Simulation summary

When Nb4Ni in Fmmm is calculated with optB86b-vdW, the calculated electronic band gap is 0.00 eV.

We ran MACE-MPA-0 (machine-learned potential) on Mg2YCo2 in #139 (remark: without LO-TO splitting) and found that its top zone-centre optical mode is 316 cm-1.

When Tl6Si5 in R-3c is calculated with PBEsol, the C33 is 82.92 GPa, the C44 is 20.41 GPa, the Hill-averaged Poisson ratio is 0.326, the longitudinal acoustic velocity (polycrystalline average) is 3.010 km/s, the transverse acoustic velocity vT in polycrystalline form is 1.530 km/s and the Debye temperature derived from elastic moduli is 174.2 K.

We ran r2SCAN+D3(BJ) on FrPdSe2 in #63 (remark: doubtful: it relaxed to a cell whose proportions differ from the given one's by over 8%) and found that its DOS within ~0.2 eV of EF is 0.853 states/eV per atom.